At the HSE06 level, the In_Hf–F_O center in monoclinic hafnium oxide (space group P2₁/c) (ground-state configuration in each charge state) (remark: not checked against measurements) shows a relaxation volume in charge state 0 of 3.0 Å^3, a slope of the defect formation energy versus biaxial strain in the (001) plane (tensile positive) for charge state 0 of -47 meV/% and a strain derivative of the defect formation energy under uniaxial tension along [100], charge state 0 of -23 meV/%.
At the HSE06 level, Sc on Ga's site next to interstitial N in wurtzite GaN (space group P63mc) (in its lowest form at each charge) (remark: not checked against measurements) shows a relaxation volume for q = +1, EF at the VBM of 17.4 Å^3, a relaxation volume in charge state +1 with the Fermi level at the conduction band minimum of 23.5 Å^3, a change in formation energy per unit tensile biaxial strain in the (001) plane for charge state +1 with the Fermi level at the valence band maximum of -477 meV/%, a minimum ∂E_form/∂ε over orientations, uniaxial tension along [100] with lateral relaxation, charge state +1, Fermi level at Ev of -192 meV/% and a strain coefficient of the formation energy (tension positive) for uniaxial loading along [100] with free lateral relaxation, most positive over orientations, charge +1, Fermi level at EV of -103 meV/%.
At the HSE06 level, S on Ge's site next to Sb on Ge's site in diamond-cubic Ge (space group Fd-3m) (in its lowest form at each charge) shows a relaxation volume for q = +1, EF at the VBM of 11.7 Å^3, a relaxation volume in charge state +1 with the Fermi level at the conduction band minimum of 19.8 Å^3, a change in formation energy per unit tensile biaxial strain in the (001) plane for charge state +1 with the Fermi level at the valence band maximum of -69 meV/%, a minimum ∂E_form/∂ε over orientations, uniaxial tension along [110] with lateral relaxation, charge state +1, Fermi level at Ev of -74 meV/% and a strain coefficient of the formation energy (tension positive) for uniaxial loading along [110] with free lateral relaxation, most positive over orientations, charge +1, Fermi level at EV of 7 meV/%.
At the DD-r2SCAN level, the Hᵢ–Ca_Al center in w-aluminum nitride (ground-state configuration in each charge state) (remark: not checked against measurements) shows a relaxation volume in charge state 0 of 13.7 Å^3, a slope of the defect formation energy versus biaxial strain in the (001) plane (tensile positive) for charge state 0 of -324 meV/% and a strain derivative of the defect formation energy under uniaxial tension along [100], charge state 0 of -115 meV/%.
At the r2SCAN level, P diffusing interstitially in tantalum (space group Im3̄m) (P in 8-fold Ta coordination at the rate-determining saddle point for three-dimensional diffusion) (remark: rough, from a coarse k-mesh) shows a relaxation volume of 20.5 Å^3.
According to r2SCAN, interstitial Cl in ZrSi2 (space group Cmcm) (most stable site, Cl takes a site of Si and pushes that atom out, Cl next to 2 Zr and 7 Si, host Si displaced off the lattice sites) (remark: rough, from a coarse k-mesh) has a relaxation volume of 23.5 Å^3.
According to r2SCAN, the Heᵢ defect in titanium trialuminide (space group I4/mmm) (ground-state configuration, He adjacent to 1 Ti and 4 Al) (remark: rough, from a coarse k-mesh) has a relaxation volume of 7.3 Å^3.
According to HSE06, the Hᵢ–Sc_Hf center in HZO (space group Pc) (ordered alloy, ground-state structure in each charge state) (remark: not checked against measurements) has a relaxation volume for q = +1, EF at the VBM of 2.2 Å^3 and a relaxation volume in charge state +1 with the Fermi level at the conduction band minimum of 4.0 Å^3.
According to RPBE, the Zn_Zr defect in rock-salt zirconium nitride (remark: not checked against measurements) has a relaxation volume of -2.0 Å^3, a strain derivative of the formation energy under tensile biaxial strain in the (001) plane of 46 meV/% and a dE_f/dε (uniaxial stress ∥ [100], tensile ε > 0) of 19 meV/%.
At the DD-r2SCAN level, the Feᵢ–Ga_Si center in c-silicon (ground-state configuration in each charge state) shows a relaxation volume in charge state 0 of 6.6 Å^3, a slope of the defect formation energy versus biaxial strain in the (001) plane (tensile positive) for charge state 0 of -52 meV/%, a minimum ∂E_form/∂ε over orientations, uniaxial tension along [110] with lateral relaxation, charge state 0 of -30 meV/% and a rate of change of the formation energy with uniaxial-stress tensile strain along [110], q = 0, highest value over orientations of -19 meV/%.
According to r2SCAN, the Pᵢ defect in molybdenum disilicide (space group I4/mmm) (ground-state configuration, P adjacent to 4 Si and 4 Mo) (remark: rough, from a coarse k-mesh) has a relaxation volume of 17.2 Å^3.
At the r2SCAN level, the Te_O defect in bixbyite indium oxide (space group Ia3̄) (ground-state configuration in each charge state) (remark: not checked against measurements) shows a relaxation volume in charge state 0 of 26.4 Å^3, a minimum dE_f/dε over defect orientations for biaxial tensile strain in the (001) plane, charge state 0 of -321 meV/%, a max. slope of formation energy vs. (001) biaxial tensile strain across orientational variants of the defect, charge 0 of -205 meV/%, a minimum ∂E_form/∂ε over orientations, uniaxial tension along [110] with lateral relaxation, charge state 0 of -171 meV/% and a rate of change of the formation energy with uniaxial-stress tensile strain along [110], q = 0, highest value over orientations of -41 meV/%.
According to HSE06, the Te_As–Ga_As center in zinc-blende gallium arsenide (ground-state configuration in each charge state) (remark: the spin is unsure) has a relaxation volume for q = +1, EF at the VBM of 21.9 Å^3, a relaxation volume in charge state +1 with the Fermi level at the conduction band minimum of 40.7 Å^3, a lower bound over defect orientations of the formation energy change per unit tensile biaxial strain in the (001) plane, charge +1, Fermi level at VBM of -126 meV/%, a (dE_f/dε_∥)_max over orientations, (001) biaxial strain, tension positive, q = +1, EF = E_VBM of -89 meV/%, a minimum ∂E_form/∂ε over orientations, uniaxial tension along [110] with lateral relaxation, charge state +1, Fermi level at Ev of -82 meV/% and a strain coefficient of the formation energy (tension positive) for uniaxial loading along [110] with free lateral relaxation, most positive over orientations, charge +1, Fermi level at EV of -5 meV/%.
According to HSEsol, the Hᵢ–V_Si center in α-quartz silica (ground-state configuration in each charge state) (remark: depends on the cell's size; not checked against measurements) has a relaxation volume in charge state 0 of -4.0 Å^3.
According to r2SCAN, the Hf_Y–Ge_Y center in cubic yttrium oxide (space group Ia3̄) (ground-state configuration in each charge state) (remark: not checked against measurements) has a relaxation volume in charge state 0 of -4.3 Å^3, a minimum dE_f/dε over defect orientations for biaxial tensile strain in the (001) plane, charge state 0 of -20 meV/%, a max. slope of formation energy vs. (001) biaxial tensile strain across orientational variants of the defect, charge 0 of 82 meV/%, a minimum ∂E_form/∂ε over orientations, uniaxial tension along [110] with lateral relaxation, charge state 0 of -19 meV/% and a rate of change of the formation energy with uniaxial-stress tensile strain along [110], q = 0, highest value over orientations of 68 meV/%.
According to r2SCAN, the N_O–N_O center in m-zirconia (ground-state configuration in each charge state) (remark: not checked against measurements) has a relaxation volume for q = +4, EF at the VBM of 6.5 Å^3, a relaxation volume in charge state +4 with the Fermi level at the conduction band minimum of 7.0 Å^3, a change in formation energy per unit tensile biaxial strain in the (001) plane for charge state +4 with the Fermi level at the valence band maximum of -64 meV/% and a strain coefficient of the formation energy for uniaxial stress along [100], tension positive, charge state q = +4, EF = VBM of 69 meV/%.
According to r2SCAN, the Ruᵢ defect in cubic diamond (carbon) (in the energetically most favorable arrangement on its migration route) (remark: a rival form or path lies close; this method missed its lab check) has a relaxation volume in charge state 0 of 22.5 Å^3.
According to HSE06, the V_O–Zn_Cu center in cuprite (cuprous oxide) (ground-state configuration in each charge state) (remark: not checked against measurements) has a relaxation volume for q = +1, EF at the VBM of -15.9 Å^3, a relaxation volume in charge state +1 with the Fermi level at the conduction band minimum of -12.1 Å^3, a change in formation energy per unit tensile biaxial strain in the (001) plane for charge state +1 with the Fermi level at the valence band maximum of 34 meV/% and a strain coefficient of the formation energy for uniaxial stress along [110], tension positive, charge state q = +1, EF = VBM of 11 meV/%.
At the r2SCAN level, the Oᵢ defect in vanadium aluminum carbide (space group P6₃/mmc) (ground-state configuration, O adjacent to 3 Al and 2 V) (remark: rough, from a coarse k-mesh) shows a relaxation volume of 3.7 Å^3.
At the DD-r2SCAN level, N on C's site next to interstitial N in 4H-SiC (space group P63mc) (in its lowest form at each charge) (remark: not checked against measurements) shows a relaxation volume for q = +1, EF at the VBM of 8.1 Å^3, a relaxation volume in charge state +1 with the Fermi level at the conduction band minimum of 8.6 Å^3, a change in formation energy per unit tensile biaxial strain in the (001) plane for charge state +1 with the Fermi level at the valence band maximum of -290 meV/%, a minimum ∂E_form/∂ε over orientations, uniaxial tension along [100] with lateral relaxation, charge state +1, Fermi level at Ev of -173 meV/% and a strain coefficient of the formation energy (tension positive) for uniaxial loading along [100] with free lateral relaxation, most positive over orientations, charge +1, Fermi level at EV of -2 meV/%.
At the r2SCAN level, interstitial Pd in MgO (space group Fm-3m) (in the lowest form on its migration path) (remark: not checked against measurements) shows a relaxation volume for q = +2, EF at the VBM of 31.3 Å^3 and a relaxation volume in charge state +2 with the Fermi level at the conduction band minimum of 50.9 Å^3.
At the r2SCAN level, one P atom captured by the Si monovacancy in titanium monosilicide (space group Pnma) (P coordinated by 2 Si and 7 Ti) (remark: rough, from a coarse k-mesh) shows a relaxation volume of -2.4 Å^3.
According to DD-r2SCAN, C on O's site next to Sn on Ga's site in beta-Ga2O3 (space group C2/m) (in its lowest form at each charge) (remark: not checked against measurements) has a relaxation volume for q = -1, EF at the VBM of 16.2 Å^3, a relaxation volume in charge state -1 with the Fermi level at the conduction band minimum of 9.0 Å^3, a change in formation energy per unit tensile biaxial strain in the (001) plane for charge state -1 with the Fermi level at the valence band maximum of -308 meV/% and a strain coefficient of the formation energy for uniaxial stress along [100], tension positive, charge state q = -1, EF = VBM of -86 meV/%.
According to r2SCAN, the V_B–As_B center in zinc-blende boron arsenide (ground-state configuration in each charge state) (remark: not checked against measurements) has a relaxation volume in charge state 0 of 13.4 Å^3, a minimum dE_f/dε over defect orientations for biaxial tensile strain in the (001) plane, charge state 0 of -212 meV/%, a max. slope of formation energy vs. (001) biaxial tensile strain across orientational variants of the defect, charge 0 of -119 meV/%, a minimum ∂E_form/∂ε over orientations, uniaxial tension along [110] with lateral relaxation, charge state 0 of -129 meV/% and a rate of change of the formation energy with uniaxial-stress tensile strain along [110], q = 0, highest value over orientations of -25 meV/%.